First-principles data

HSE06 on r2SCAN geometries predicts that a Zn atom (bonded to 5 O at 2.00 to 2.40 Å) in amorphous phase of InGaZnO₄ (3 K/ps quench) (melt-quench model no. 5, without defects) (remark: such values missed their lab check; a learned potential made the glass) has a ⁶⁷Zn C_Q of -22.8 MHz.